DFT results

- zirconium disulphide (P42/nmc, #137): RPBE (remark: doubtful: it includes the strain energy of another functional's geometry) total energy with respect to the Fm-3m structure -60.88 meV/atom